First-principles data

GGA-PBEsol gives a Bi-for-Se substitution in Ga₂ZnSe₄ (P4̄2m, tetragonal) (1 of 16 replaced) (remark: doubtful: the moment doesn't fit the electron count, so bands are partly filled on this k-mesh) a total spin moment per cell of 0.800 μ_B and a maximum local spin moment of 0.188 μ_B.